We ran PBE+D3 on InAs (space group Cmcm) and found that its density of states within about 0.4 eV of the Fermi level is 0.397 states/eV per atom and its energy relative to the P4/mmm structure is -190.1 meV/atom.
We ran SCAN on tetragonal In5N3As2 (space group I-4m2) and found that its density of states within about 0.2 eV of the Fermi level is 0.093 states/eV per atom.